Calculated properties

When a (10-10)-oriented film of CoPt (thickness ≈ 9 Å, Pd substituted for the outermost Pt) is calculated with HSE03, the theoretical electronic band gap is 0.00 eV.